Calculated properties

| Crystal | Case | Theory | Remark | Result |
|---|---|---|---|---|
| amorphous HfO2 with 6.7×10¹⁴ OH/cm² | HfCl4 adsorbed on a full inhibitor layer of aniline (bound by aniline + OH* → C6H6N* + H2O; 4.2 per nm²), less one molecule per cell,, slab cell with a surface area of 1.19 nm² | transition-state theory on ωB97M-V//r²SCAN+rVV10 | not checked against measurements; it binds more strongly between the inhibitors; one patch of a glass that a learned potential made; rates may be too high at low temperature; with estimated vibrations | Arrhenius activation energy Ea,des for desorption of the intact molecule, T = 250 °C 0.93 eV; decadic logarithm of the molecular desorption rate constant in s⁻¹ at 150 °C 7.5; decadic logarithm of the molecular desorption rate constant in s⁻¹ at 250 °C 9.6; decadic logarithm of the molecular desorption rate constant in s⁻¹ at 350 °C 11.1 |
| model SiOCH: methylated a-SiO2, 2.8 Si-CH3 nm⁻², 1.4 OH nm⁻² | bis(cyclopentadienyl)ruthenium adsorbed, slab cell with a surface area of 1.45 nm² | transition-state theory on ωB97M-V//r²SCAN+rVV10 | not checked against measurements; one patch of a glass that a learned potential made; the slab may have a lower form | Arrhenius activation energy Ea,des for desorption of the intact molecule, T = 250 °C 0.69 eV; decadic logarithm of the molecular desorption rate constant in s⁻¹ at 150 °C 8.3; decadic logarithm of the molecular desorption rate constant in s⁻¹ at 250 °C 9.8; decadic logarithm of the molecular desorption rate constant in s⁻¹ at 350 °C 10.9; decadic logarithm of the molecular desorption rate constant in s⁻¹ at 450 °C 11.6 |